{"formula": "I4/mcm TlSe(211) on Fddd Sc2Te3(001)", "xc": "r2SCAN+rVV10 with HSE06 band edges", "valence band offset ΔEv (positive if lower in Sc2Te3) [eV]": -0.18, "conduction band offset ΔEc (positive if lower in Sc2Te3) [eV]": 0.01}
{"formula": "B1 MgO(100)/tetragonal InGaP2(100) [zincblende (110)] heterointerface", "xc": "r2SCAN+rVV10 with HSE06 band edges", "valence band offset ΔEv (positive if lower in InGaP2) [eV]": -1.96, "conduction band offset ΔEc (positive if lower in InGaP2) [eV]": 2.96}
{"formula": "tetragonal AlInP2(112) [zincblende (110)]/tetragonal CuAlSe2(110) heterointerface, coincidence cell 2", "xc": "HSE06", "remark": "not checked against measurements", "valence band offset ΔEv (positive if lower in CuAlSe2) [eV]": 0.03, "conduction band offset ΔEc (positive if lower in CuAlSe2) [eV]": -0.09}
{"formula": "Fm-3m CeO2(111) on Fd-3m Si(111)", "xc": "r2SCAN+rVV10 with HSE06 band edges", "valence band offset ΔEv (positive if lower in Si) [eV]": -1.81, "conduction band offset ΔEc (positive if lower in Si) [eV]": 0.55}
{"formula": "3R-CuCrO2(1-102)/tetragonal ZnGa2Te4(100) heterointerface", "xc": "r2SCAN+rVV10 with HSE06 band edges", "valence band offset ΔEv (positive if lower in ZnGa2Te4) [eV]": 0.11, "conduction band offset ΔEc (positive if lower in ZnGa2Te4) [eV]": 1.83}
{"formula": "monoclinic BiScO3(010)/orthorhombic ScAlN2(010) [wurtzite (10-10)] heterointerface", "xc": "r2SCAN+rVV10 with HSE06 band edges", "valence band offset ΔEv (positive if lower in ScAlN2) [eV]": -1.48, "conduction band offset ΔEc (positive if lower in ScAlN2) [eV]": -2.10}
{"formula": "cubic GaP(111)B/cubic GaAs(111)A heterointerface, coincidence cell 3", "xc": "r2SCAN+rVV10 with dielectric-dependent hybrid r2SCAN band edges", "remark": "not checked against measurements", "valence band offset ΔEv (positive if lower in GaAs) [eV]": -0.51, "conduction band offset ΔEc (positive if lower in GaAs) [eV]": 0.45}
{"formula": "cubic InSb(110)/α-Ge3N4(10-10) heterointerface", "xc": "r2SCAN+rVV10 with HSE06 band edges", "valence band offset ΔEv (positive if lower in Ge3N4) [eV]": 1.43, "conduction band offset ΔEc (positive if lower in Ge3N4) [eV]": -2.31}
{"formula": "monoclinic NiWO4(120)/triclinic HfZrO4(001) [baddeleyite (001)] heterointerface", "xc": "r2SCAN+rVV10 with HSE06 band edges", "valence band offset ΔEv (positive if lower in HfZrO4) [eV]": 0.60, "conduction band offset ΔEc (positive if lower in HfZrO4) [eV]": -0.88}
{"formula": "tetragonal CuAlS2(101)/cubic La2O3(110) heterointerface", "xc": "r2SCAN+rVV10 with HSE06 band edges", "valence band offset ΔEv (positive if lower in La2O3) [eV]": 1.52, "conduction band offset ΔEc (positive if lower in La2O3) [eV]": -0.26}
{"formula": "P-4m2 AlInP2(100) [zincblende (110)] on I-42d ZnSnP2(110)", "xc": "HSE06", "remark": "not checked against measurements", "valence band offset ΔEv (positive if lower in ZnSnP2) [eV]": -0.28, "conduction band offset ΔEc (positive if lower in ZnSnP2) [eV]": 0.19}
{"formula": "cubic Ge(110)/B3 BeTe(110) heterointerface", "xc": "r2SCAN+rVV10 with dielectric-dependent hybrid r2SCAN band edges", "valence band offset ΔEv (positive if lower in BeTe) [eV]": 1.19}
{"formula": "ferroelectric orthorhombic HfO2(110)/orthorhombic Si2CN4(100) heterointerface", "xc": "r2SCAN+rVV10 with HSE06 band edges", "valence band offset ΔEv (positive if lower in Si2CN4) [eV]": -0.74, "conduction band offset ΔEc (positive if lower in Si2CN4) [eV]": -0.47}
{"formula": "F-43m BAs(110) on Fm-3m CaF2(111)", "xc": "r2SCAN+rVV10 with HSE06 band edges", "valence band offset ΔEv (positive if lower in CaF2) [eV]": 6.17, "conduction band offset ΔEc (positive if lower in CaF2) [eV]": -1.57}
{"formula": "trigonal BaMg2Bi2(0001)/cubic AlP(111)A heterointerface", "xc": "r2SCAN+rVV10 with HSE06 band edges", "valence band offset ΔEv (positive if lower in AlP) [eV]": 1.36, "conduction band offset ΔEc (positive if lower in AlP) [eV]": -0.33}
{"formula": "rhombohedral MgCN2(01-12)/trigonal CaCd2P2(10-11) heterointerface", "xc": "r2SCAN+rVV10 with HSE06 band edges", "valence band offset ΔEv (positive if lower in CaCd2P2) [eV]": -2.25, "conduction band offset ΔEc (positive if lower in CaCd2P2) [eV]": 1.16}
{"formula": "P42/mnm MgF2(100) on Pnma BaSi2O5(100)", "xc": "r2SCAN+rVV10 with HSE06 band edges", "valence band offset ΔEv (positive if lower in BaSi2O5) [eV]": -4.42, "conduction band offset ΔEc (positive if lower in BaSi2O5) [eV]": -1.47}
{"formula": "cubic Xe(100)/cubic Sc2O3(100) heterointerface", "xc": "r2SCAN+rVV10 with HSE06 band edges", "valence band offset ΔEv (positive if lower in Sc2O3) [eV]": -0.52, "conduction band offset ΔEc (positive if lower in Sc2O3) [eV]": 0.76}
{"formula": "h-YInO3(10-10)/monoclinic Lu2SiO5(10-1) heterointerface", "xc": "r2SCAN+rVV10 with HSE06 band edges", "valence band offset ΔEv (positive if lower in Lu2SiO5) [eV]": 0.24, "conduction band offset ΔEc (positive if lower in Lu2SiO5) [eV]": -2.70}
{"formula": "cubic Si(110)/tetragonal Si3Ge(112) [diamond structure (110)] heterointerface", "xc": "r2SCAN+rVV10 with HSE06 band edges", "remark": "not checked against measurements", "valence band offset ΔEv (positive if lower in Si3Ge) [eV]": -0.28, "conduction band offset ΔEc (positive if lower in Si3Ge) [eV]": 0.01, "measured": "the interface of Si with Si0.75Ge0.25: conduction band offset 0 eV (in size, film, strained, on unstrained Si (y = 0), error 60 meV, in situ x-ray photoemission); the interface of Si0.75Ge0.25 with Si: valence band offset 0.13 eV (Si0.75Ge0.25's edge is the higher)"}
{"formula": "pyrochlore La2Sn2O7(100)/hexagonal GaN(11-20) heterointerface", "xc": "r2SCAN+rVV10 with HSE06 band edges", "valence band offset ΔEv (positive if lower in GaN) [eV]": -1.00, "conduction band offset ΔEc (positive if lower in GaN) [eV]": 0.24}
{"formula": "orthorhombic BaZnOS(010)/orthorhombic InSbS3(001) heterointerface", "xc": "r2SCAN+rVV10 with HSE06 band edges", "valence band offset ΔEv (positive if lower in InSbS3) [eV]": 0.03, "conduction band offset ΔEc (positive if lower in InSbS3) [eV]": 1.25}
{"formula": "loellingite FeAs2(010)/rhombohedral RbTbSe2(10-14) heterointerface", "xc": "r2SCAN+rVV10 with HSE06 band edges", "remark": "4f levels left out", "valence band offset ΔEv (positive if lower in RbTbSe2) [eV]": 0.24, "conduction band offset ΔEc (positive if lower in RbTbSe2) [eV]": -0.97}
{"formula": "I-42d AgInS2(101) on I-42d CdSiAs2(101), fit 2", "xc": "r2SCAN+rVV10 with dielectric-dependent hybrid r2SCAN band edges", "remark": "this method missed its lab check", "valence band offset ΔEv (positive if lower in CdSiAs2) [eV]": -0.47, "conduction band offset ΔEc (positive if lower in CdSiAs2) [eV]": -0.25}